Simulation summary

formula & space group & case & theory & remark & surface energy [J/m^2] \\
\hline
intermetallic VNi$_{9}$In$_{2}$ & No. 123 & (113)-oriented surface & r2SCAN meta-GGA & - & 1.72 \\
platinum aluminum oxide Pt$_{3}$AlO$_{2}$ & No. 164 & (01$\bar{1}$1)-oriented surface & r2SCAN meta-GGA & - & 1.66 \\
SnPO3Cl3 & P-1 & (10-1) surface & r2SCAN meta-GGA & - & 0.10 \\
titanium chromium aluminum carbide Ti$_{2}$Cr$_{2}$AlC$_{3}$ & No. 194 & (0001)-oriented surface & DFT (PBEsol) & - & 2.44 \\
bismuth manganite (BiMnO$_{3}$) & No. 185 & (21$\bar{3}$0)-oriented surface & r2SCAN+rVV10 & - & 0.51 \\
lithium aluminum vanadium sulfide LiAlV$_{2}$S$_{6}$ & No. 5 & (310)-oriented surface & r2SCAN+rVV10 & may be polar & 0.22 \\
barium manganese oxide Ba$_{8}$Mn$_{8}$O$_{21}$ & No. 5 & (11$\bar{1}$)-oriented surface & r2SCAN meta-GGA & may be polar & 1.00 \\
nickel thorium nitride NiTh$_{5}$N$_{4}$ & No. 63 & (131)-oriented surface, no spin & r2SCAN meta-GGA & - & 1.27 \\
orthorhombic lithium gallium sulfide & - & (010)-oriented surface, another cut & r2SCAN meta-GGA & - & 0.54 \\
Mn3Co & Cmcm & (100) surface & r2SCAN meta-GGA & - & 1.98 \\
beryllium chromite (BeCr$_{2}$O$_{4}$) & No. 227 & (100)-oriented surface & r2SCAN meta-GGA & may be polar & 2.08 \\
tin rhenium chloride SnReCl$_{6}$ & No. 147 & (0001)-oriented surface & r2SCAN+rVV10 & - & 0.08 \\
molybdenum rhenium carbide MoRe$_{4}$C$_{3}$ & No. 187 & (10$\bar{1}$1)-oriented surface & r2SCAN meta-GGA & - & 3.71 \\
MgBe2P2 & P-3m1 & (01-11) surface & r2SCAN meta-GGA & - & 0.60 \\
rubidium manganese chloride Rb$_{4}$MnCl$_{6}$ & No. 167 & (01$\bar{1}$2)-oriented surface & r2SCAN+U+rVV10 & - & 0.33 \\
κ-Fe3AlC & Pm-3m & (110) surface & DFT (PBEsol) & - & 2.84 \\
intermetallic Fe$_{2}$Co$_{4}$NiBe & No. 123 & (100)-oriented surface & r2SCAN meta-GGA & - & 2.45 \\
lithium sulphide (Li$_{2}$S) & No. 164 & (0001)-oriented surface & r2SCAN meta-GGA & perhaps lowered by a distortion & 0.94 \\
sodium hexafluorophosphate (NaPF$_{6}$) & No. 225 & (320)-oriented surface & r2SCAN meta-GGA & - & 0.21 \\
ordered BeTe$_{0.75}$Se$_{0.25}$ & No. 115 & (113)-oriented surface & r2SCAN meta-GGA & - & 0.57 \\
barium strontium oxide BaSr$_{5}$O$_{6}$ & No. 12 & (131)-oriented surface & r2SCAN meta-GGA & - & 0.56 \\
intermetallic Hf$_{3}$VPd$_{4}$Sn$_{4}$ & No. 215 & (221)-oriented surface & r2SCAN meta-GGA & - & 1.69 \\
Nb$_{2}$Mo$_{2}$Mn$_{8}$InAlSn$_{2}$ & No. 123 & (100)-oriented surface & r2SCAN+rVV10 & - & 1.81 \\
intermetallic Hf$_{2}$VRu$_{3}$ & No. 164 & (11$\bar{2}$0)-oriented surface & r2SCAN meta-GGA & - & 2.42 \\